Within DFT (r2SCAN), BaSrHg2O4 (R-3m) is found to have an enthalpy of formation of -1.80 eV/atom. Within DFT (r2SCAN), Ga2Zn6Sr3Ge4 (I4/mmm) is found to have a density ρ of 5.96 g cm⁻³, an E_compound − E_competing phases of -4 meV per atom, a cohesive energy of 2.80 eV/atom and a D(E_F) of 0.20 per eV per atom. MnSrO2 (P3_121) was studied in r2SCAN+U, where its largest atom-resolved magnetic moment equals 3.83 μB, its μ_0M_s equals 0.00 T and its energy change from FM to the most stable non-FM ordering equals -84 meV per magnetic atom. Within DFT (r2SCAN), U2Si (P-3m1) is found to have an enthalpy of formation of -0.04 eV/atom. YPbCl5 (C2/c) was studied in r2SCAN+rVV10, where its density ρ equals 4.72 g cm⁻³, its E_compound − E_competing phases equals 18 meV per atom and its cohesive energy equals 4.15 eV/atom. Pb9Rb4 (I4mm) was studied in hybrid DFT (HSE06), where its calculated E_gap equals 1.31 eV. Sc3Te (Pm-3m) was studied in DFT (PBE), where its largest atom-resolved magnetic moment equals 0.43 μB, its μ_0M_s equals 0.24 T, its unsigned degree of spin polarisation at E_F equals 6 % and its energy change from FM to the most stable non-FM ordering equals 11 meV per magnetic atom. Within r2SCAN+rVV10, FeTlSbI6 (P-1) (remark: the magnetic order is undecided) is found to have a net magnetic moment μ of 0.44 μB/atom. BeAlAsTe (Pmn21) was studied in hybrid DFT (HSE06), where its calculated minimum vertical gap between the valence and conduction bands equals 2.42 eV. BeNa2F4 (Fddd) was studied in hybrid DFT (HSE06), where its calculated E_gap equals 9.06 eV. ScMgS2 (P-3m1) was studied in DFT (r2SCAN), where its elastic shear modulus equals 58 GPa and its elastic modulus (E) equals 144 GPa. ZnSi4P4Br2 (Pm) was studied in r2SCAN+rVV10, where its compression modulus equals 46 GPa. Mg2CrRuO6 (R3) was studied in r2SCAN+U, where its enthalpy of formation equals -2.25 eV/atom. Within hybrid DFT (HSE06), LiRbTe (P6_3/mmc) is found to have a calculated E_gap of 2.90 eV. Within DFT (r2SCAN), Al2Zn2Eu (I4/mmm) is found to have a net magnetic moment μ of 0.00 μB/atom. Zn4KP3 (R-3m) was studied in HSEsol, where its enthalpy of formation equals -0.38 eV/atom. AuPtMgSc (F-43m) was studied in DFT (r2SCAN), where its elastic shear modulus equals 38 GPa and its elastic modulus (E) equals 104 GPa. Within DFT (r2SCAN), AgBSe2 (I-42d) is found to have a clamped-ion permittivity ε_∞ computed with the r2SCAN functional of 8.08. Pt2GdSi2 (P4/nmm) was studied in DFT (r2SCAN), where its elastic shear modulus equals 45.3 GPa and its elastic modulus (E) equals 124 GPa. Tl2Cl3 (R-3) was studied in r2SCAN+rVV10, where its compression modulus equals 17 GPa. Within DFT (PBE), Ho4Ba3O9 (R32) is found to have a density ρ of 7.36 g cm⁻³ and an E_compound − E_competing phases of 11 meV per atom. gamma-Co2SiO4 (double counting: following, kelvin: 600) was studied in PBEsol+DMFT at 600 K, where its magnetic-ion character at the poorer band edge in DMFT, set to 0 if gapless or if a wide band determines the gap equals 93 % and its mean long-time local moment on cobalt in dynamical mean-field theory equals 2.9 μB. Ag2Pd12Ni3Ba2 (R-3m) (ISPIN = 1) was studied in DFT (r2SCAN), where its V/N equals 17.0 Å³ per atom. Within hybrid DFT (HSE06), LiMn(O2)(PO4) (P42/m) is found to have an enthalpy of formation of -1.73 eV/atom. Na4Mn3CdAs4 (P-42m) was studied in DFT (r2SCAN), where its V/N equals 21.4 Å³ per atom. Mn2LiNS (P4/mmm) was studied in DFT (r2SCAN), where its largest atom-resolved magnetic moment equals 3.67 μB, its μ_0M_s equals 0.00 T and its energy change from FM to the most stable non-FM ordering equals -363.9 meV per magnetic atom. Within DFT (r2SCAN), Mg2VO3 (C2/m) is found to have a V/N of 9.5 Å³ per atom. Within DFT (r2SCAN), MgPoF6 (R-3) is found to have a V/N of 14.8 Å³ per atom. Within r2SCAN+U, CoFe5O8 (P2221) is found to have an enthalpy of formation of -1.63 eV/atom. Within AFQMC on cohesion (against r2SCAN), CsK2P (Fm-3m) is found to have a ΔE_coh (AFQMC − DFT) of 0.02 eV/atom. AlCr2C MAX phase (P6_3/mmc) was studied in DFT (PBE), where its net magnetic moment μ equals 0.00 μB/atom. NiPSe3 (C2/m) was studied in r2SCAN+rVV10, where its net magnetic moment μ equals 0.00 μB/atom.